Task: estimate the DFT (PBEsol) result for monoclinic Au-Ni compound Au5Ni4 in C2/m, no. 12.
Answer: average distance from the Au site to its 12 nearest neighbors 2.722 Å

Q: What does DFT (PBEsol) give for monoclinic V-Au compound V5Au7 in C2/m, no. 12?
A: The average distance from the Au site to its 12 nearest neighbors is 2.799 Å.